Calculated properties

Task: estimate the PBE result for the point defect Pb_{i}^{0} in PbSnAg5O6 (P312) (26-atom simulation cell, with respect to the elemental phases).
Answer: formation energy 1.15 eV

Task: estimate the PBE+D3 result for a neutral Ag vacancy in BaAg2Se2 (I4/mmm) (25-atom cell, from the pure elements) (remark: doubtful: it includes the strain energy of another functional's geometry).
Answer: formation energy 0.89 eV

Q: What does PBEsol give for a neutral O interstitial in zinc-blende GaBi (F-43m) (32-atom cell, Ga-rich)?
A: The formation energy is -1.17 eV.

Task: estimate the TPSS result for a neutral Ta vacancy in TaWMoN3 (P3m1) (24-atom cell, from the pure elements) (remark: doubtful: it includes the strain energy of another functional's geometry).
Answer: formation energy 1.08 eV